DFT results

tetragonal AuPtSc in I4mm, tetragonal was studied in LDA+SOC, where its density of electronic states g(E) within roughly 0.4 eV on either side of the Fermi level equals 0.499 states/eV per atom.
Within HSE06 hybrid DFT, the monoclinic Al2GaP2Sb(010) surface in Cm, monoclinic (4.0 Å film) is found to have a surface formation energy of 0.58 J/m².
Within DFT-LDA, the cubic CuMgNiY(110) surface in F-43m, cubic (11.4 Å film) is found to have a vacuum work function of 2.93 eV.
Within HSE06 hybrid DFT, orthorhombic As2MgNi6P2 in Amm2, orthorhombic is found to have a density of electronic states g(E) within roughly 0.4 eV on either side of the Fermi level of 0.346 states/eV per atom.
Within HSE06 hybrid DFT, monoclinic As2Ba8N4PSbZn4 in Cm, monoclinic is found to have a theoretical density of 5.369 g/cm³, a ⟨dNN⟩ of 2.360 angstrom, an a of 14.44 angstrom, a length of lattice vector b of 8.429 angstrom, a c-axis length of 9.735 angstrom and a conventional unit-cell parameter β of 116.2 degrees.
Within BEEF-vdW, Li substituting for Mg in MgScRh4 in F-43m (1 in 4) is found to have a density of electronic states g(E) within roughly 0.4 eV on either side of the Fermi level of 0.941 states/eV per atom.
Within optPBE-vdW, the tetragonal Ag3AsS4(100) surface in I-42m, tetragonal (8.4 Å film) (remark: doubtful: it includes the strain energy of another functional's geometry) is found to have a surface formation energy of 0.43 J/m².
the tetragonal Te4Zr5(101) surface in I4/m, tetragonal (10.8 Å film) was studied in r2SCAN meta-GGA, where its vacuum work function equals 3.43 eV.
the tetragonal Fe3Ni3Pt(100) surface in I4mm, tetragonal (5.1 Å film) was studied in DFT (PBEsol) (remark: doubtful: the cells may differ in a second way, such as a distortion that only some of them made, so their differences needn't come from the stated change), where its magnetic moment per atom equals 1.57 μB per atom.
Within HSE06 hybrid DFT, the (10-10) surface of V3Mo2Cr4 in P-3m1 (10.8 Å film) (remark: doubtful: it includes the strain energy of another functional's geometry) is found to have a surface formation energy of 3.58 J/m².
the orthorhombic BCuSc(100) surface in Cmcm, orthorhombic (3.4 Å film) was studied in GAM, where its density of electronic states g(E) within roughly 0.2 eV on either side of the Fermi level equals 1.009 states/eV per atom.
The neutral point defect Zn(Sb) (4-fold site) in trigonal Ca3Cu2Sb4Zn2 in P-3m1, trigonal (44-atom cell, from the pure elements) was studied in r2SCAN+D3(BJ), where its formation enthalpy equals 1.94 eV.
Within HISS, a (11-20)-oriented slab of RbS2Sc (about 10 Å thick) is found to have an electron affinity χ of 1.91 eV.
Within vdW-DF3-opt1, monoclinic Al4Mg2Sr3 in C2/m, monoclinic is found to have a density of electronic states g(E) within roughly 0.2 eV on either side of the Fermi level of 0.591 states/eV per atom.
the hexagonal Au2U(10-10) surface in P6/mmm, hexagonal (16.6 Å film) was studied in r2SCAN meta-GGA (remark: not the ground state), where its vacuum work function equals 4.61 eV.
monoclinic As3O16PSc2V2 in Cm, monoclinic was studied in PET-OMat-S (machine-learned potential), where its mean atomic volume equals 12.5 Å³ per atom.